First-principles data

low-density a-InGaZnO4 (ρ = 5.53 g/cm³), O atom (bonded to 2 Ga and 1 Zn; 2.62 Å from the defect) at interstitial H (charge -1; as a hydroxyl; nearest metals Zn at 2.4 Å, Ga at 2.4 Å, Ga at 2.5 Å, Ga at 2.6 Å and In at 2.7 Å) by LAK on r²SCAN geometries (remark: such values missed their lab check; a learned potential made the glass; metals trap two of the electrons, and in HSE06 such forms are almost never as stable as charge +1; includes a lasting rearrangement of the glass) -> quadrupole coupling C_Q of ¹⁷O 4.81 MHz
amorphous In-Ga-Zn-O (In:Ga:Zn = 2:1:2), O atom (bonded to 2 In and 2 Zn at 1.90 to 2.29 Å), quenched, defect-free, sample ID 1 by r²SCAN with semicore states (remark: such values missed their lab check; a learned potential made the glass) -> quadrupole coupling C_Q of ¹⁷O 2.05 MHz
amorphous In-Ga-Zn-O (In:Ga:Zn = 1:1:4), O atom (bonded to 4 Zn at 1.94 to 2.08 Å), quenched, defect-free, sample ID 4 by HSE06 on r²SCAN geometries (remark: such values missed their lab check; a learned potential made the glass; the sign means little, as η is near 1) -> quadrupole coupling C_Q of ¹⁷O 3.47 MHz
amorphous In-Ga-Zn oxide (In:Ga:Zn = 2:1:1), O atom (bonded to 2 In, 1 Ga and 1 Zn; 3.23 Å from the defect) at interstitial H (charge +1; as a hydroxyl; nearest metals Ga at 2.4 Å, In at 2.5 Å, Zn at 2.6 Å, In at 2.6 Å and Zn at 3.0 Å) by r2SCAN meta-GGA (remark: such values missed their lab check; a learned potential made the glass) -> quadrupole coupling C_Q of ¹⁷O -3.20 MHz, field-gradient asymmetry η 0.68